Calculated properties

When chromium(III) oxide in R-3c (element: Cr) is calculated with PBEsol+U+V, the mean Hubbard parameter U from linear-response calculations is 6.57 eV, the linear-response inter-site V averaged over the ligands is 1.08 eV and the d character of the VBM (PBEsol+U+V) is 20 %.

When VNbSr$_2$O$_6$ in I4/m (element: V) is calculated with PBEsol+U+V, the mean Hubbard parameter U from linear-response calculations is 6.31 eV, the linear-response inter-site V averaged over the ligands is 1.42 eV and the d character of the VBM (PBEsol+U+V) is 38 %.

We ran PBEsol+U+V on Fe$_2$AgNaO$_4$ in P-3m1 (element: Fe) and found that its mean Hubbard parameter U from linear-response calculations is 5.81 eV, its linear-response inter-site V averaged over the ligands is 0.93 eV and its d character of the VBM (PBEsol+U+V) is 34 %.

We ran PBEsol+U+V on Cs2AgFeCl6 in Fm-3m (element: Fe) and found that its mean Hubbard parameter U from linear-response calculations is 5.53 eV and its linear-response inter-site V averaged over the ligands is 0.38 eV.

We ran PBEsol+U+V on KCuMnF6 in Pccm (element: Mn) and found that its mean Hubbard parameter U from linear-response calculations is 6.43 eV, its linear-response inter-site V averaged over the ligands is 1.60 eV and its d character of the VBM (PBEsol+U+V) is 37 %.

When YCoO3 in Pnma (element: Co) is calculated with PBEsol+U+V, the mean Hubbard parameter U from linear-response calculations is 8.56 eV, the linear-response inter-site V averaged over the ligands is 1.18 eV and the d character of the VBM (PBEsol+U+V) is 8 %.

We ran PBEsol+U+V on FeCuRbF$_7$ in Pc (element: Cu) and found that its mean Hubbard parameter U from linear-response calculations is 8.47 eV, its linear-response inter-site V averaged over the ligands is 1.44 eV and its d character of the VBM (PBEsol+U+V) is 20 %.

We ran PBEsol+U+V on VNiO$_4$ in C2/c (element: Ni) and found that its mean Hubbard parameter U from linear-response calculations is 10.23 eV, its linear-response inter-site V averaged over the ligands is 1.53 eV and its d character of the VBM (PBEsol+U+V) is 4 %.

We ran PBEsol+U+V on CrCaLiF$_6$ in P-31c (element: Cr) and found that its mean Hubbard parameter U from linear-response calculations is 5.76 eV, its linear-response inter-site V averaged over the ligands is 2.07 eV and its d character of the VBM (PBEsol+U+V) is 54 %.

We ran PBEsol+U+V on CoFeF6 in P21/c (element: Co) and found that its mean Hubbard parameter U from linear-response calculations is 6.74 eV, its linear-response inter-site V averaged over the ligands is 1.41 eV and its d character of the VBM (PBEsol+U+V) is 17 %.

When NaCuCl3 in Pnma (element: Cu) is calculated with PBEsol+U+V, the mean Hubbard parameter U from linear-response calculations is 8.52 eV, the linear-response inter-site V averaged over the ligands is 0.31 eV and the d character of the VBM (PBEsol+U+V) is 3 %.

We ran PBEsol+U+V on NaCuNiF6 in Pc (element: Ni) and found that its mean Hubbard parameter U from linear-response calculations is 9.56 eV, its linear-response inter-site V averaged over the ligands is 1.46 eV and its d character of the VBM (PBEsol+U+V) is 7 %.

We ran PBEsol+U+V on Mo$_3$VO$_6$ in R3 (element: Mo) and found that its mean Hubbard parameter U from linear-response calculations is 4.55 eV, its linear-response inter-site V averaged over the ligands is 0.95 eV and its d character of the VBM (PBEsol+U+V) is 64 %.

We ran PBEsol+U+V on Fe2OBr4 in P-1 (element: Fe) and found that its mean Hubbard parameter U from linear-response calculations is 5.36 eV, its linear-response inter-site V averaged over the ligands is 0.32 eV and its d character of the VBM (PBEsol+U+V) is 6 %.

When LiNiF3 in R3c (element: Ni) is calculated with PBEsol+U+V, the mean Hubbard parameter U from linear-response calculations is 7.39 eV, the linear-response inter-site V averaged over the ligands is 1.03 eV and the d character of the VBM (PBEsol+U+V) is 25 %.

When MnCaNa$_2$Cl$_6$ in R-3 (element: Mn) is calculated with PBEsol+U+V, the mean Hubbard parameter U from linear-response calculations is 4.98 eV, the linear-response inter-site V averaged over the ligands is -0.02 eV and the d character of the VBM (PBEsol+U+V) is 16 %.